First-principles data

Compound  Symmetry  Functional  θD from elastic constants [K]
tetragonal Ba2GaO3Br  P4/nmm, No. 129  DFT-PBEsol  273.1
monoclinic AlInSi2O7  C2, No. 5  PET-OMAD-S (machine-learned potential)  605.5
MgYScHfO6  R3  DFT-PBEsol  504.9
monoclinic lutetium scandium niobium oxide (LuScNb2O8)  Cm, No. 8  DFT-PBEsol  412.1
BaMgTiSe4  P4/nbm  DFT-PBEsol  176.0
V2Ru2CoPt3  Fmmm  SevenNet-l3i5 (machine-learned potential)  366.2
monoclinic Cs2KInBr2Cl2  P2/m, No. 10  DFT-PBEsol  135.7
orthorhombic Lu4CS2  Cmmm, No. 65  DFT-PBEsol  313.1